Simulation summary

| Crystal | Symmetry | System | Functional | Result |
|---|---|---|---|---|
| filled skutterudite YFe<sub>4</sub>P<sub>12</sub> | - | - | DFT-r2SCAN | volume per atom 14 Å3/atom |
| Cs<sub>4</sub>Sc<sub>2</sub>S<sub>5</sub> | P-1, triclinic | (1 -1 0) face | DFT-r2SCAN | specific surface energy 0.1 J/m² |
| Ca4HoAl15 | R-3m | - | DFT-PBEsol | heat of formation -0.2 eV atom⁻¹ |
| V<sub>2</sub>O<sub>3</sub>F | Cmcm, orthorhombic | - | r²SCAN+U | elastic shear modulus 74 GPa; elastic modulus (E) 190 GPa |
| LiAg2O3 | Pmmn | spin-orbit: if heavy | phonons alone in r²SCAN, at 300 K | ρ<sub>ph</sub>(300 K) 32.41 μΩ·cm; conduction-electron mean free path at 300 K calculated with r2SCAN plus any correction for spin-orbit interaction 4.8 nm |
| ZnPt<sub>2</sub>S<sub>3</sub> | I-4m2, tetragonal | - | DFT-HSE06 | magnetic moment per atom 0.0 μB/atom |
| GaAl(BO<sub>3</sub>)<sub>2</sub> | P2/c, monoclinic | - | r²SCAN with the gap of HSE06, with independent particles | largest principal static electronic refractive index n(0) 1.78; WDD single-effective-oscillator energy E<sub>o</sub> 13.8 eV |
| CuAlS2 | P-4m2 | - | a fit to the RPA's screening (on r²SCAN's bands) | range-separation parameter μ 1.29 Å⁻¹ |